Simulation summary

indium gallium arsenide (In2GaAs3) (P3m1) by PBEsol -> bulk modulus 59 GPa
silver copper oxide (AgCuO4) (Imma) by MACE-MPA-0 (machine-learned potential) -> bulk modulus 34 GPa
Mo by PBE -> bulk modulus 258 GPa; vs measured: bulk modulus 261.2 GPa
V2SiN (P4/mmm) by PET-OMat-S (machine-learned potential) (remark: not the ground state) -> bulk modulus 184 GPa
hafnium zirconium niobium nitride (HfZr3Nb2N6) (P3m1) by PET-OMat-S (machine-learned potential) -> bulk modulus 252 GPa
scandium gallium nitride (Sc2GaN3) (P4/mmm), in the unit cell of Sc2AlN3 by PBEsol -> bulk modulus 240 GPa
CsCl-type MgAu by PW91 -> bulk modulus 99 GPa
CsRbSCl6 (P4/nmm) by PET-MAD-S 1.6 (machine-learned potential) -> bulk modulus 13 GPa
indium aluminum oxide (InAlO3) (R32) by MACE-MPA-0+D3(BJ) (machine-learned potential) -> bulk modulus 194 GPa
LiY3Pd2Mg2 intermetallic (R-3m) by PET-OMat-S (machine-learned potential) -> bulk modulus 43 GPa
NiCu3 intermetallic (Pm-3m) by r2SCAN -> bulk modulus 179 GPa
Fe9MnPtPd intermetallic (Pm) by PET-OMat-S (machine-learned potential) -> bulk modulus 150 GPa
tin silicide (SnSi5) (P3m1), in the unit cell of GeSi5 by r2SCAN -> bulk modulus 116 GPa
lead sulfide (PbS) (Fm-3m), in the unit cell of PbSe by PBEsol -> bulk modulus 38 GPa; vs measured: unstrained PbS (cubic, Fm-3m): bulk modulus 62 GPa (polycrystal, 293 K)
anti-K2NiF4-type Ba4Bi2O by LDA -> bulk modulus 42 GPa
LaY3Si6N8O6 (Cm) by MACE-MPA-0 (machine-learned potential) -> bulk modulus 165 GPa